According to GGA-PBE, V_{Na}^× (site 2 of 2) in monoclinic Na2Au2PbGe (Cm) (vs. pure elements, 24 atoms/cell) has a formation energy of 1.2 eV. According to GGA-PBE, a neutral Ti vacancy in TiNbSiGe (Cm) (32-atom cell, from the pure elements) has a formation energy of 2.1 eV. According to PET-OMat-S+D3(BJ) (machine-learned potential), V_{Ge}^× (site 2 of 2) in tetragonal MgZnGe2Sb4 (I-4) (vs. pure elements, 32 atoms/cell) has a formation energy of 1.1 eV. According to PET-OMat-S (machine-learned potential), Mg_{Zn}^× in rhombohedral ordered Mg0.5Zn0.5O (R-3m) (vs. pure elements, 28 atoms/cell) has a formation energy of -2.9 eV. At the AM05 level, a neutral P interstitial in Al3NP2 (C222) (24-atom cell, from the pure elements) (remark: doubtful: it includes the strain energy of another functional's geometry) shows a formation energy of 2.2 eV. According to SevenNet-l3i5 (machine-learned potential), V_{Zn}^× in monoclinic ordered Mg0.6Zn0.4O (C2/m) (vs. pure elements, 30 atoms/cell) has a formation energy of 4.1 eV. According to MACE-MPA-0 (machine-learned potential), V_{Ti}^× (6-fold site) in trigonal Ti3W3Al2C4 (P-3m1) (vs. pure elements, 48 atoms/cell) has a formation energy of 5.4 eV. At the GGA-PBE level, V_{Ba}^× in NaCl-type BaS (Ba-rich limit, 32-atom supercell) shows a formation energy of 7.0 eV.